When KCu2VSe4 (Ama2) is calculated with r²SCAN, the hole mass (along a) is 0.87 m_e, the hole mass (along c) is 1.1 m_e and the hole mass (along b) is 1.9 m_e.
When NaTlBe2F6 (C2/c) is calculated with r²SCAN, the hole mass (at 8° from c) is 2.0 m_e, the hole mass (at 8° from the normal to the bc plane) is 9.5 m_e and the hole mass (along b) is 28 m_e.
When GeBrF (P2_1/m) is calculated with r²SCAN+rVV10, the hole mass (along c) is 0.38 m_e, the hole mass (along b) is 2.2 m_e and the hole mass (normal to the bc plane) is 4.8 m_e.
We ran r²SCAN+rVV10 on C10H12N2O4S (P-1) and found that its hole mass (at 4° from a) is 3.3 m_e and its hole mass (at 3° from the normal to the ab plane) is 35 m_e.
We ran r²SCAN on GdBi2O4Cl (P4/mmm) and found that its hole mass (in the ab plane) is 0.81 m_e and its hole mass (along c) is 9.5 m_e.
We ran r²SCAN+rVV10 on BiGeTe3 (P-31m) and found that its hole mass (in the ab plane) is 0.72 m_e and its hole mass (along c) is 0.27 m_e.
When Li2PuBr6 (P-31m) is calculated with r²SCAN+rVV10, the hole mass (in the ab plane) is 1.8 m_e and the hole mass (along c) is 3.7 m_e.
When CsBeMnS3 (Cmcm) is calculated with r²SCAN, the hole mass (along c) is 0.60 m_e, the hole mass (along a) is 1.5 m_e and the hole mass (along b) is 43 m_e.
We ran r²SCAN on BaAu2F8 (I422) and found that its hole mass (in the ab plane) is 3.8 m_e and its hole mass (along c) is 18 m_e.
We ran r²SCAN+rVV10 on Ag2SnTe3 (Cmc2_1) and found that its hole mass (along b) is 0.67 m_e, its hole mass (along c) is 0.74 m_e and its hole mass (along a) is 1.9 m_e.
When Cr2Ti3Sb(PO4)6 (P1) is calculated with r²SCAN+U, the hole mass (at 7° from [110]) is 20 m_e.
When Y6CrGe2S14 (P1) is calculated with r²SCAN, the hole mass (at 20° from [1−11]) is 10 m_e and the hole mass (at 15° from b) is 25 m_e.